* magnesium sulfide [Cm, no. 8]: DFT (PBEsol) electron effective mass m* 0.25 mₑ
* Al3Ba2GaO8 [P3, no. 143]: SOGGA11 electron effective mass m* 0.50 mₑ
* lithium hexafluorostannate [P321, no. 150]: r2SCAN meta-GGA electron effective mass m* 0.77 mₑ
* RbSe2Ti [C2/c, no. 15]: r²SCAN+rVV10 (remark: doubtful) electron effective mass m* 1.83 mₑ
* ScInTe3 [Cmc21]: HSE03 electron effective mass m* 0.44 mₑ
* CaCu2GeS4 [I-42m, no. 121]: DFT (PBEsol) electron effective mass m* 0.22 mₑ
* potassium germyl [P21/m, no. 11]: N12-SX (remark: doubtful) electron effective mass m* 0.61 mₑ
* O7SeTe2 [Pmn21, no. 31], nanosheet, 2-layer: r²SCAN+D3(BJ) electron effective mass m* 1.32 mₑ